Q: What does DFT-PBEsol give for Dy-substituted wurtzite GaN (4.17% cation-site substitution) (zero stress, single Ga46Dy2N48 SQS, homogeneous polarization switching via the nonpolar h-BN-like phase) (remark: not checked against measurements)?
A: The energy barrier for polarization reversal is 433.0 meV per formula unit, the energy of the switched state relative to the initial state, with the dopant sites unchanged is 0.0 meV per formula unit and the ½ΔP on switching, c-axis component is 131.0 μC/cm2.